Simulation summary

crystal	space group	system	theory	result
rhombohedral Sb2Te3	R-3m	Sn on Sb's site, in the growth that favours it most	r2SCAN+rVV10 with HSE06 band edges	energy of formation for net charge 0 with the electron chemical potential at the VBM -0.01 eV; energy of formation for net charge -1 with the electron chemical potential at the VBM -0.01 eV
Cu2In2TeS3	C2	antisite Te on the S sublattice (Te_S), 4c position, (x, y, z) = (0.25, 0.73, 0.73), growth chemical potentials minimizing the defect's E_form	r2SCAN with HSE06 band edges	energy of formation for net charge 0 with the electron chemical potential at the VBM 0.13 eV